At the PBEsol level, AlLaGe2 [P-3m1] shows a length of lattice vector a of 4.291 Å, a c of 11.23 Å, a crystal density of 5.769 g/cm3, a mean NN distance of 2.688 Å and an average distance between Ge and its 3 nearest neighbours of 2.531 Å.
According to LDA, ScCu2Al3 [P6/mmm] has an average DOS within approximately ±0.4 eV of the Fermi level of 0.317 states/eV per atom.
According to r2SCAN, Pd6Ca2As3 [P31m] has an average DOS within approximately ±0.4 eV of the Fermi level of 0.316 states/eV per atom.
At the HISS level, Pt3NiNb8 [I4mm] shows a calculated energy gap of 0.00 eV.
According to HSE06+D3, Hf2S3Se [P-3m1] has a calculated energy gap of 1.54 eV.
At the vdW-DF-C09 level, AuLa2P2O [C2/m] (remark: doubtful: it includes the strain energy of another functional's geometry) shows a heat of formation of -1.82 eV per atom.
At the PBEsol level, Sc_Hf (site 2 of 2) in Ru4TaHf3 [P4/mmm] (1 in every 12 substituted) shows a substitutional energy of -0.31 eV.
At the HSE06 level, ZrSc4N4 [I4/m] shows a calculated energy gap of 0.00 eV.
At the MS0 level, Pd4SrSi [Pmma] shows an average DOS within approximately ±0.4 eV of the Fermi level of 0.343 states/eV per atom.
At the WC level, the (10-10) surface of Zr2V3Pt [P63/mmc] (8.8 Å film) (remark: doubtful: it includes the strain energy of another functional's geometry) shows a surface energy σ of 2.68 J/m2.
According to LDA, the (100) facet of RhIrBaB2 [I-4m2] (3.9-Å-thick slab) (remark: doubtful) has an average DOS within approximately ±0.2 eV of the Fermi level of 0.596 states/eV per atom.
At the r2SCAN level, neutral O_i in CuBaN [P-1] (36-atom simulation cell) shows a largest displacement of a host atom of 0.304 Å.